DFT results

coincidence interface of Si-terminated CoSi2(111) with Ta-terminated WC-type TaN(0001), 7:12 coincidence cell, rotation angle 10.9°, TaN strained by -2.2% and -2.2% by r²SCAN+rVV10 (remark: the same calculation in r2SCAN missed its lab check; an idealized interface) => work of adhesion 4.46 J/m²
W/Ta(4 ML)/W heterostructure with all layers bcc (110), layers bottom-up, max. strain 2.7%, close-packed directions parallel by PBEsol (remark: the same calculation in r2SCAN missed its lab check; an idealized interface) => work of adhesion (between the Ta and the upper W) 6.54 J/m²